## clean anatase TiO2(101) surface, Cl atom (bonded to Ti of the surface) of the adsorbed product of the step MoO2Cl* → MoO2* + Cl* (earlier: MoO2Cl2 dissociates at its bond to Cl), coverage 0.86 per nm²
r²SCAN+rVV10 results
remark: the product may have lower forms
Cl–Ti bond length to the surface: 2.24 Å
height above the topmost non-hydrogen atom of the adsorbate-free surface: 1.6 Å

## clean (111) surface of aluminum, Cl atom (bonded to Ti, and to Al of the surface; one of 2 alike) of intact adsorbed TiCl4, coverage 0.91 per nm²
r²SCAN+rVV10 results
Cl-Ti bond distance: 2.49 Å
Cl–Al bond length to the surface: 2.29 Å
height above the topmost non-hydrogen atom of the adsorbate-free surface: 2.7 Å

## OH-terminated m-HfO2(-111) (terminal OH: 2.3 nm⁻², bridging OH: 2.3 nm⁻²), Cl atom (in Cl3Ti; bonded to Ti) of the adsorbed product of the step O-H* + TiCl4 → O-TiCl3* + HCl, coverage 0.76 per nm²
r²SCAN+rVV10 results
remark: the product may have lower forms
Cl-Ti bond distance: 2.24 Å
height above the topmost non-hydrogen atom of the adsorbate-free surface: 3.0 Å